Relaxed structures from a DFT study of one N atom on free-standing graphene with a Stone-Wales defect

They can include metastable forms, forms that only their symmetry keeps from distorting, and reference structures, such as a clean host or a free molecule. Many lattices were held, and may come from another functional. Learned potentials proposed many of the starting structures, and made any amorphous part.

A sheet (72 C and 1 N atoms, net moment 1 μB), relaxed in r2SCAN+rVV10:
73
Lattice="14.7365 0 0 -7.3683 12.7622 0 0 0 14" pbc="T T F"
C 3.152 2.568 5.816
C 3.12 3.976 5.821
C 1.938 1.912 5.859
C 0.639 3.985 5.935
C 1.87 4.677 5.858
C 4.33 1.807 5.995
C 0.693 2.601 5.968
C 4.341 4.651 5.97
C 1.841 6.072 5.999
C 5.565 2.499 6.089
C 5.565 3.918 6.082
C 4.313 6.054 6.104
C 0.591 6.757 6.128
C 3.07 6.759 6.101
C 4.245 0.394 6.185
C 1.809 0.567 6.176
C -0.603 4.619 6.179
C -0.632 6.043 6.212
C 0.572 8.17 6.242
C 6.726 0.364 6.312
C 6.777 1.78 6.263
C 6.788 4.606 6.269
C 5.531 6.729 6.321
C 3.04 8.154 6.283
C -0.663 8.88 6.342
C 1.803 8.864 6.307
C -1.895 12.435 6.297
C -4.402 12.489 6.333
C -0.342 1.766 6.408
C 8.018 2.471 6.392
C -1.77 3.825 6.418
C 8.016 3.887 6.388
C 6.769 6.019 6.379
C -1.859 6.747 6.379
C -1.888 8.174 6.413
C -0.677 10.3 6.374
C 1.789 10.274 6.445
C -1.913 11.019 6.39
C 0.56 10.994 6.407
C 0.579 12.409 6.421
C 9.245 1.752 6.548
C 10.49 3.857 6.548
C 9.251 4.58 6.494
C 11.72 4.56 6.503
C -3.058 6.001 6.481
C 9.227 6.003 6.541
C 5.495 8.118 6.535
C 4.257 8.825 6.495
C -3.122 8.894 6.535
C -3.159 10.33 6.51
C 9.186 0.338 6.552
C 0.418 0.491 6.604
C 10.51 2.432 6.631
C 13.048 2.367 6.587
C 7.99 6.714 6.553
C 10.443 6.725 6.562
C -4.33 8.163 6.615
C 3.007 10.955 6.645
C -4.402 11.061 6.603
C 7.961 8.125 6.726
C 4.224 10.216 6.708
C 3.017 12.373 6.744
C 11.752 1.698 6.801
C 6.707 8.79 6.799
C 9.168 8.874 6.755
C -5.614 10.318 6.869
C 11.6 0.288 7.03
C 6.659 10.154 7.119
C 5.41 10.857 7.055
C 7.859 10.897 7.242
C 5.318 12.224 7.441
C 7.46 12.272 7.477
N 6.331 12.683 8.184

A sheet (72 C and 1 N atoms, net moment 1 μB), relaxed in r2SCAN+rVV10:
73
Lattice="14.7365 0 0 -7.3683 12.7622 0 0 0 14" pbc="T T F"
C 6.7 8.715 5.617
C 6.645 10.093 5.591
C 4.193 10.169 5.643
C 5.413 10.809 5.612
C 5.468 8.044 5.664
C 4.226 8.763 5.676
C 7.954 8.09 5.803
C 3.023 10.939 5.841
C 7.725 10.919 5.846
C 5.51 6.665 5.881
C 7.989 6.676 5.918
C 3.01 8.108 5.899
C 5.6 12.16 5.886
C 6.761 5.973 5.959
C 1.786 8.846 5.991
C 9.127 8.883 5.955
C -5.695 10.34 6.025
C 1.781 10.262 5.956
C 3.126 12.353 5.992
C 11.795 0.246 6.06
C 9.251 0.311 6.123
C 6.787 4.572 6.144
C 9.255 4.559 6.15
C 4.291 6.008 6.11
C 9.222 5.982 6.067
C 3.05 6.722 6.117
C 10.421 6.731 6.136
C -4.365 8.172 6.101
C 0.561 10.983 6.104
C 7.052 12.225 6.053
C 9.277 1.726 6.188
C 8.035 2.442 6.229
C 10.535 2.411 6.227
C 10.498 3.842 6.241
C 8.025 3.859 6.172
C -1.913 8.184 6.247
C 0.558 8.165 6.177
C -3.156 8.903 6.192
C -0.68 8.883 6.204
C -3.197 10.339 6.239
C -0.69 10.3 6.184
C 0.611 12.395 6.162
C 6.742 0.347 6.29
C 11.798 1.685 6.274
C 6.787 1.759 6.314
C 5.559 3.896 6.324
C 11.705 4.576 6.332
C -3.08 6.017 6.277
C -1.88 6.761 6.326
C -1.932 11.019 6.267
C -4.456 11.068 6.255
C -1.9 12.432 6.35
C 5.566 2.484 6.428
C 4.336 4.633 6.37
C 1.836 6.067 6.38
C 0.587 6.763 6.351
C 4.233 0.393 6.507
C 13 2.421 6.515
C -1.791 3.866 6.518
C -0.641 6.058 6.457
C -4.438 12.498 6.49
C 0.332 0.49 6.587
C 4.33 1.812 6.597
C -0.61 4.658 6.636
C 1.767 0.586 6.73
C 3.126 3.988 6.653
C 1.887 4.697 6.655
C 3.167 2.594 6.792
C 0.659 4.023 6.835
C -0.417 1.756 7.048
C 1.949 1.964 6.958
C 0.742 2.676 7.028
N -0.862 1.602 8.409

A sheet (72 C and 1 N atoms, net moment 1 μB), relaxed in r2SCAN+rVV10:
73
Lattice="14.7365 0 0 -7.3683 12.7622 0 0 0 14" pbc="T T F"
C 1.105 0.056 6.029
C 1.883 0.402 7.325
C -6.878 12.388 7.291
C 1.827 1.793 7.684
C 0.59 2.466 7.74
C -5.566 10.295 7.716
C -4.317 11.003 7.699
C 7.939 10.979 7.689
C -4.297 12.406 7.658
C 4.278 0.354 7.821
N 14.056 0.37 7.75
C -0.649 1.754 7.763
C 3.045 2.491 7.839
C 0.584 3.892 7.844
C 9.179 8.877 7.834
C -3.097 10.289 7.817
C 6.734 10.283 7.844
C 6.731 0.358 7.945
C 11.642 0.363 7.922
C 4.276 1.778 7.852
C 11.637 1.779 7.91
C 5.498 2.484 7.926
C 10.412 2.487 7.942
C 12.87 2.475 7.86
C -1.864 3.897 7.883
C 3.043 3.905 7.913
C 10.414 3.904 7.936
C -0.638 4.608 7.88
C 1.811 4.607 7.896
C 11.644 4.609 7.915
C -3.095 6.031 7.912
C -0.639 6.027 7.911
C 1.814 6.028 7.934
C 9.184 6.032 7.932
C -1.868 6.739 7.91
C 0.588 6.738 7.928
C 7.957 6.741 7.938
C 10.412 6.744 7.908
C -4.327 8.162 7.865
C -1.869 8.158 7.901
C 0.589 8.158 7.94
C 7.957 8.161 7.897
C -3.096 8.869 7.861
C -0.638 8.867 7.921
C 6.73 8.867 7.915
C -0.638 10.283 7.923
C 4.278 10.297 7.93
C -1.866 10.994 7.877
C 5.504 11.006 7.865
C -1.863 12.408 7.895
C 5.496 12.423 7.858
C 9.187 0.359 7.967
C 6.73 1.774 7.951
C 9.184 1.775 7.965
C 7.956 2.484 7.968
C 5.499 3.904 7.957
C 7.957 3.904 7.966
C 4.271 4.614 7.955
C 6.728 4.613 7.971
C 9.184 4.614 7.95
C 4.272 6.033 7.969
C 6.73 6.032 7.967
C 3.044 6.741 7.961
C 5.5 6.742 7.971
C 3.047 8.161 7.964
C 5.501 8.16 7.956
C 1.816 8.868 7.957
C 4.275 8.873 7.954
C 1.817 10.284 7.962
C 0.59 10.993 7.955
C 3.046 10.997 7.955
C 0.591 12.411 7.962
C 3.047 12.41 7.956
